According to DFT (PBE), a (10-10) slab of TaCu intermetallic (R-3m, rhombohedral) (4.0 Å slab) has a surface formation energy of 1.94 J m-2.
At the MACE-MPA-0 (machine-learned potential) level, a (100) slab of CoNiSi2 (cobalt nickel silicide) (P21, monoclinic) (8.8 Å slab) shows a surface formation energy of 1.99 J m-2.
According to DFT-LDA, a (110) slab of GaSb (gallium antimonide) (6.6 Å slab) (remark: doubtful: it includes the strain energy of another functional's geometry) has a surface formation energy of 0.66 J m-2.
At the DFT (PBEsol) level, the (010) surface of Mg2Zn4S3Te3 (Cm) (18.5 Å film) shows a surface formation energy of 0.17 J m-2.